Simulation summary

At the rev-vdW-DF2 level, N2H4 adsorbed on the (10-15) surface of Ru precovered with 2.4 Me-amd per nm² (1.69 nm² cell, Me-amd: N,N'-dimethylacetamidinate) (remark: this method missed its lab check on clean surfaces) shows a surface binding energy of the adsorbate, Eb (negative if bound) of -1.45 eV.